Calculated properties

GFN1-xTB (tight binding) run on WMoS4 (R3m), +1.2% biaxial strain in the (0001) plane finished: electron effective mass m* = 0.81 m₀
r2SCAN meta-GGA run on LiAgNi2F6 (Cmcm, #63) finished: net magnetization = 0.00 μB per atom
WC run on full-Heusler FeCo2Ge finished: mean Fermi velocity ⟨v_F⟩ = 2.435 10⁵ m/s, maximum site-projected spin moment = 2.757 μ_B
DFT (PBEsol) run on GaAlP2 (P-4m2, #115), +3% [100] uniaxial strain finished: lattice parameter c = 5.373 Å, crystal density = 3.200 g/cc, mean nearest-neighbour (NN) spacing = 2.364 Å, shortest bond length from P to its first coordination sphere = 2.363 Å, distance from P to its farthest first-shell neighbor = 2.385 Å, average lateral strain = -0.744 %